DFT results

Compound	Symmetry	Case	Theory	Remark	¹¹⁵In isotropic hyperfine constant [MHz]	Anisotropic ¹¹⁵In hyperfine interaction constant b (A∥ = a + 2b) [MHz]
bixbyite In2O3	-	vanadium on the In site, charge 0, spin 1, on the In site with 6 O at a mean 2.19 Å, about C2 symmetry, nucleus: In with 6 O at 2.13 to 2.24 Å, 3.82 Å from the atom with the most spin, mean of 2 alike	PBEsol on HSE06 geometries	the isotropic part lacks core polarization	39.7	0.55
InGaZnO4	P2/m	Co on Ga's site, Ga and Zn ordered in rows, charge -1, spin 3/2, about Cs symmetry, nucleus: In with 6 O at 2.15 to 2.22 Å, 3.6 Å from the atom with the most spin, mean of 2 alike	r²SCAN on HSE06 geometries	rough, as it's sensitive to the k-mesh; the isotropic part lacks core polarization	6.30	0.49